When a (110) slab of MnFeAl$_{2}$ (~8 Å thick) is calculated with BEEF-vdW, the magnetic moment is 0.9 μB/atom.
We ran DFT-PBEsol on the (100) face of tetragonal Sr$_{2}$CoOsO$_{6}$ (5.5 Å thick) (remark: doubtful) and found that its magnetic moment is 0.1 μB/atom.
When MnIr$_{2}$Ni$_{6}$ (P$\bar{1}$) is calculated with TASK (remark: not the ground state), the magnetic moment is 1.0 μB/atom.
When FeMn$_{3}$Co$_{2}$Pt$_{4}$ (Amm2) is calculated with DFT-r2SCAN (remark: not the ground state), the magnetic moment is 2.0 μB/atom.